Calculated properties

Lu<sub>2</sub>O<sub>2</sub>(O<sub>2</sub>) (C2/m, No. 12) was studied in r2SCAN, where its band-gap shift per unit pressure equals 10.7 meV/GPa, its calculated ∂E<sub>g</sub>/∂(ln V) equals -1.86 eV, its calculated logarithmic volume derivative of the minimum direct bandgap equals -1.79 eV and its B equals 173 GPa.